Calculated properties

| formula | space group | case | functional | result |
|---|---|---|---|---|
| cubic RuSi₂ | Fm-3m, No. 225 | - | LDA | N(E) within ~0.2 eV of EF 0.735 states/eV per atom; ⟨vF⟩ 5.640 10⁵ m/s |
| trigonal TiSiC₂ | P3m1, No. 156 | under biaxial strain of +1.2% in the (0001) plane | HSE06 | theoretical direct gap Eg,dir 1.718 eV |